Calculated properties

crystal; symmetry; case; functional; remark; result
RuCo3Si4; R3; +1% uniaxial strain along [1-100]; PBEsol; -; "mean density of states in a window of roughly ±0.2 eV centred on EF 0.612 states/eV per atom; spin polarisation near the Fermi level -37.42 %; largest single-site spin moment (m_max) 0.247 μ_B; strain energy Es 0.989 meV/atom; uniaxial normal stress (compression negative) 2.747 GPa"
Ac3Ge; P63/mmc; -; AM05; doubtful; mean density of states in a window of roughly ±0.2 eV centred on EF 1.101 states/eV per atom
PdNiPb; P4/nmm; -; BLYP; -; mean density of states in a window of roughly ±0.2 eV centred on EF 0.545 states/eV per atom
HfTaGeO6; Imm2; -; WC; -; mean density of states in a window of roughly ±0.2 eV centred on EF 0.093 states/eV per atom
RuCoNiSi6; P3m1; +1% uniaxial strain along [1-100]; PBE; -; mean density of states in a window of roughly ±0.2 eV centred on EF 0.346 states/eV per atom
MnFePd3Ni3; P-4m2; biaxially strained by +2% in the (001) plane; PBEsol; -; "mean density of states in a window of roughly ±0.2 eV centred on EF 0.689 states/eV per atom; spin polarisation near the Fermi level -42.85 %; largest single-site spin moment (m_max) 3.714 μ_B; strain energy Es 6.814 meV/atom; average in-plane stress (tensile positive) 4.267 GPa"
cupric oxide; P42/mmc; biaxially strained by +1.5% in the (001) plane; r2SCAN; -; "mean density of states in a window of roughly ±0.2 eV centred on EF 0.542 states/eV per atom; mean Fermi speed 3.034 10⁵ m/s"
ThAu; Cmcm; -; LDA (VWN); -; "mean density of states in a window of roughly ±0.2 eV centred on EF 1.099 states/eV per atom; mean Fermi speed 3.155 10⁵ m/s"
LiMg; P-6m2; -; PBE; -; "mean density of states in a window of roughly ±0.2 eV centred on EF 0.484 states/eV per atom; mean Fermi speed 8.220 10⁵ m/s"
ordered ZnSiS1.5Te1.5; C2/m; -; rev-vdW-DF2; doubtful; mean density of states in a window of roughly ±0.2 eV centred on EF 0.274 states/eV per atom
ordered HgGaSe1.5Te0.5; P3m1; -; PBE+D3(BJ); -; mean density of states in a window of roughly ±0.2 eV centred on EF 0.275 states/eV per atom
Cu5NiSn2; Pmm2; +0.8% uniaxial deformation along [010]; r2SCAN; -; mean density of states in a window of roughly ±0.2 eV centred on EF 0.339 states/eV per atom
copper aluminum diselenide; Amm2; -; LDA; -; "mean density of states in a window of roughly ±0.2 eV centred on EF 0.200 states/eV per atom; mean Fermi speed 8.525 10⁵ m/s"
BiAuNiSn; P3m1; -; PBE; -; "mean density of states in a window of roughly ±0.2 eV centred on EF 0.508 states/eV per atom; mean Fermi speed 7.065 10⁵ m/s; intraband plasma frequency ωp (isotropic average) 5.949 eV; basal-plane Drude plasma energy ħω_p 6.409 eV; Drude plasma energy ħω_p along the c axis 4.901 eV; direction-averaged resistivity scaling figure of merit (ρ0λ) 11.29 10⁻¹⁶ Ω m²"
TiCr2Si6; C222; -; WC; -; mean density of states in a window of roughly ±0.2 eV centred on EF 0.564 states/eV per atom
hcp Li; P63/mmc; +1% uniaxial strain along [11-20]; PBEsol; -; "mean density of states in a window of roughly ±0.2 eV centred on EF 0.492 states/eV per atom; mean Fermi speed 7.643 10⁵ m/s"
SnSi7; P3m1; -1% biaxial strain in the (0001) plane; GFN1-xTB (tight binding); -; "mean density of states in a window of roughly ±0.2 eV centred on EF 0.113 states/eV per atom; strain energy Es 2.404 meV/atom; average in-plane stress (tensile positive) -1.548 GPa"
TaW3Mo2; Amm2; +2.25% shear strain between [100] and [001]; r2SCAN; -; "mean density of states in a window of roughly ±0.2 eV centred on EF 0.402 states/eV per atom; strain energy Es 3.288 meV/atom; shear stress 2.825 GPa"
PbVH8; Amm2; -; PBEsol; not the ground state; "mean density of states in a window of roughly ±0.2 eV centred on EF 0.316 states/eV per atom; spin polarisation near the Fermi level 54.11 %; largest single-site spin moment (m_max) 1.947 μ_B"
Li2Ag; P6/mmm; at the lattice parameters of Li2Pt; PBE; -; "mean density of states in a window of roughly ±0.2 eV centred on EF 0.331 states/eV per atom; mean Fermi speed 7.622 10⁵ m/s"
ordered Ta0.5Nb0.5C; R-3m; biaxially strained by -1.5% in the (0001) plane, cell otherwise fixed; PBE; -; "mean density of states in a window of roughly ±0.2 eV centred on EF 0.316 states/eV per atom; mean Fermi speed 7.888 10⁵ m/s"
hexagonal tungsten mononitride; P-6m2; biaxially strained by -2.25% in the (0001) plane, cell otherwise fixed; PBEsol; -; "mean density of states in a window of roughly ±0.2 eV centred on EF 0.473 states/eV per atom; mean Fermi speed 7.613 10⁵ m/s; strain energy Es 30.10 meV/atom; average in-plane stress (tensile positive) -22.21 GPa"
zirconium trichloride; P63/mcm; biaxially strained by +0.8% in the (0001) plane; r²SCAN+D3(BJ); doubtful: the k-points may have missed a band edge, or a crossing of bands; mean density of states in a window of roughly ±0.2 eV centred on EF 0.061 states/eV per atom
NiAl7; I4/mmm; +1.2% biaxial strain in the (001) plane; PBEsol; -; "mean density of states in a window of roughly ±0.2 eV centred on EF 0.322 states/eV per atom; average in-plane stress (tensile positive) 2.678 GPa"
VAl; P-6m2; at the lattice parameters of TiAl; LAK; -; "mean density of states in a window of roughly ±0.2 eV centred on EF 0.714 states/eV per atom; mean Fermi speed 3.282 10⁵ m/s"
zinc germanium phosphide; I-42d; at the lattice parameters of SnGeP2; LDA; -; mean density of states in a window of roughly ±0.2 eV centred on EF 0.273 states/eV per atom
FeCo7; P4/mmm; -1.5% uniaxial strain along [100]; r2SCAN; -; "mean density of states in a window of roughly ±0.2 eV centred on EF 0.678 states/eV per atom; spin polarisation near the Fermi level -64.08 %; largest single-site spin moment (m_max) 2.813 μ_B"
GaNbS2Se2; P2/m; at the lattice parameters of GaVS2Se2; PBEsol; -; mean density of states in a window of roughly ±0.2 eV centred on EF 0.321 states/eV per atom
Fe2PtNi; Pmm2; biaxially strained by -0.5% in the (010) plane; LDA; -; "mean density of states in a window of roughly ±0.2 eV centred on EF 0.900 states/eV per atom; mean Fermi speed 2.890 10⁵ m/s; spin polarisation near the Fermi level -29.23 %; largest single-site spin moment (m_max) 2.579 μ_B; strain energy Es 0.890 meV/atom; average in-plane stress (tensile positive) -2.430 GPa"
NiAgSi4; P4/mmm; -; WC; -; mean density of states in a window of roughly ±0.2 eV centred on EF 0.367 states/eV per atom
LiPt2In3; R3m; -; WC; -; mean density of states in a window of roughly ±0.2 eV centred on EF 0.410 states/eV per atom
Co2IrPd2Si5; P4mm; -; TPSS; -; mean density of states in a window of roughly ±0.2 eV centred on EF 0.561 states/eV per atom